Ta1 Zn6 Zr1 in P4/mmm by r²SCAN -> unsigned quadrupole coupling constant (QCC) of Ta 658 MHz, maximum tantalum nuclear quadrupole resonance (NQR) frequency 141 MHz
Sr2LaMg in P4mm by r²SCAN -> unsigned quadrupole coupling constant (QCC) of Mg 1.58 MHz, maximum magnesium nuclear quadrupole resonance (NQR) frequency 0.474 MHz
Al2 Pd3 Ti1 in P4/mmm by r²SCAN -> unsigned quadrupole coupling constant (QCC) of Al 0.462 MHz, maximum aluminum nuclear quadrupole resonance (NQR) frequency 0.139 MHz
Bi1 O8 Sc2 W1 in Cmmm by r²SCAN -> unsigned quadrupole coupling constant (QCC) of Sc 16.2 MHz, maximum scandium nuclear quadrupole resonance (NQR) frequency 3.42 MHz, principal component of the electric field gradient at the tungsten site 8.59 ×10²¹ V/m², (Vxx − Vyy)/Vzz at the W site 0.18